Calculated properties

tetragonal Ca₂O₄Ta [I4/mmm] by DFT (PBEsol) → E_f -2.89 eV/atom
monoclinic Cr₂O₅Sr [P2₁/m] by DFT-LDA (remark: doubtful: it includes the strain energy of another functional's geometry) → E_f -2.54 eV/atom
orthorhombic FH₃Pb [Pnma] by rev-vdW-DF2 → E_f -0.23 eV/atom
orthorhombic AgCuGa₂Se₄ [Aem2] by PET-OMAD-S (machine-learned potential) → E_f -0.39 eV/atom
tetragonal HgRhSi₂ [P4/nmm] by HSE06 hybrid DFT → E_f -0.21 eV/atom
trigonal Sb₄Se₇Sn [P3̄m1] by rev-vdW-DF2 → E_f -0.31 eV/atom
SrMg2Au2Pb2 [R-3m] by DFT (PBEsol) → E_f -0.42 eV/atom
orthorhombic BaMg₂O₃ [Immm] by DFT (PBEsol) → E_f -2.68 eV/atom